r2SCAN ΔSCF on r2SCAN+rVV10 geometries predicts that a Cl atom (in Cl4HOSi2; bonded to Si; one of 4 alike) of the adsorbed product of the step O-Si(SiCl3)Cl2* + H2O → O-Si(SiCl3)Cl(OH)* + HCl (earlier: Si2Cl6 binds at O-H and loses Cl as HCl; SiCl3 = trichlorosilyl) on amorphous SiO2 with 4.1 OH per nm² (coverage 0.69 per nm²) (remark: its lab check passed, but had no case like this; one small patch, and a learned potential made the glass; the surface is metastable, as it has a lower form; the product may have lower forms) has a core-level Cl 2p3/2 binding energy (from the vacuum level of the adsorbate-free surface, calibrated to one measured line) of 205.76 eV.

PBEsol on HSE06 geometries gives a Ti interstitial defect in monoclinic HfO2 in #14 (charge +3, spin 1/2, about C1 symmetry, nucleus: Ti with 6 O at 1.89 to 2.67 Å and 2 Hf at 2.57 to 2.69 Å, part of the defect and with the most spin) (remark: transition-metal guests' couplings missed their lab check; much of the isotropic part may be the PAW potential's error; the orbital term is left out, and may be large) an isotropic ⁴⁷Ti hyperfine coupling a of 6.74 MHz.

ωB97X-D3(BJ) gives the transition state of the gas-phase protolysis TiI4 + CH3OH → Ti(CH3O)I3 + HI (singlet path) a magnitude of the imaginary frequency of 930 cm-1 and a total Hirshfeld charge on the first reactant's atoms of -0.07 e.

RPBE ΔSCF on r2SCAN+rVV10 geometries gives a Br atom (bonded to 3 Ru of the surface; one of 2 alike) of reacted Br2 (split into 2 × Br (on Ru)) on bare Ru(0001) surface (coverage 0.99 × 10¹⁴ cm⁻²) (remark: not checked against measurements; other products may be lower) a core-level Br 3d5/2 binding-energy shift (relative to Br bonded to Br in gaseous Br2, after adding the adsorbate-free surface's work function) of -3.14 eV.